Calculated properties

an α-GaN(10-10) slab (5.6 Å slab) was studied in DFT (LDA), where its computed band gap Eg equals 1.8 eV. Experimentally, bulk GaN (wurtzite, P63mc) has a band gap of 3.44 eV (300 K).
Within DFT-PBE, cubic BiSb [Pm-3m] is found to have a computed band gap Eg of 0.0 eV.